Computed values

crystal	space group	case	theory	result
VTiZrN₃	P3m1, no. 156	uniaxial ε_[1-100] = +1.6%, ε⊥ = 0	r²SCAN	mean distance to the nearest neighbour 2.142 Å; shortest distance from N to its first shell of neighbours 2.112 Å; longest distance from N to its first shell of neighbours 2.269 Å
WSb₂	C2/m, no. 12	keeping the NbSb₂ lattice	r²SCAN	mean distance to the nearest neighbour 2.834 Å; mean distance from the W site to its 9 nearest neighbours 2.934 Å
Sc₂O₂S (scandium oxysulfide)	I4/mmm, no. 139	keeping the Sc₂O₂Se lattice	GGA-PBE	mean distance to the nearest neighbour 2.296 Å; mean distance from the S site to its 22 nearest neighbours 3.381 Å
AgSr₂O₄	I4/mmm, no. 139	uniaxial ε_[100] = +1.5%, ε⊥ = 0	GGA-PBE	mean distance to the nearest neighbour 2.162 Å; shortest distance from Sr to its first shell of neighbours 2.427 Å; longest distance from Sr to its first shell of neighbours 2.934 Å
LaBiAl2O6	I-42m	-1.5% uniaxial strain along [001], other dimensions held	r²SCAN	mean distance to the nearest neighbour 2.006 Å; shortest distance from La to its first shell of neighbours 2.501 Å; longest distance from La to its first shell of neighbours 2.830 Å
Cr2PBr2I	Pmm2	+1.5% shear strain between [100] and [001]	rev-vdW-DF2	mean distance to the nearest neighbour 2.490 Å; shortest distance from P to its first shell of neighbours 2.334 Å; longest distance from P to its first shell of neighbours 2.336 Å
Al₂MgSiO₆	P-3m1, no. 164	under biaxial strain of +3% in the (0001) plane, other dimensions fixed	PBE+D3(BJ)	mean distance to the nearest neighbour 1.826 Å; shortest distance from Al to its first shell of neighbours 1.700 Å; longest distance from Al to its first shell of neighbours 1.826 Å
SnSe (tin selenide)	-	free-standing 2D crystal, keeping the GeSe lattice	GGA-PBE	mean distance to the nearest neighbour 2.728 Å; height between the outermost atoms 3.272 Å
NbAg	Cmme	on the lattice of WAg	GGA-PBEsol	mean distance to the nearest neighbour 2.717 Å; mean distance from the Nb site to its 14 nearest neighbours 2.947 Å
Ta2VRu3Si3	Amm2	on the lattice of Zr2VRu3Si3	GGA-PBEsol	mean distance to the nearest neighbour 2.519 Å; mean distance from the Ta site to its 11 nearest neighbours 2.824 Å
GeSi₂O₆	C2, no. 5	under biaxial strain of +3% in the (001) plane, other dimensions fixed	GGA-PBEsol	mean distance to the nearest neighbour 1.640 Å; shortest distance from O to its first shell of neighbours 1.624 Å; longest distance from O to its first shell of neighbours 1.743 Å
ε-FeSi	P213	+1.6% biaxial strain in the (001) plane, other dimensions held	r²SCAN	mean distance to the nearest neighbour 2.275 Å; shortest distance from Si to its first shell of neighbours 2.275 Å; longest distance from Si to its first shell of neighbours 2.775 Å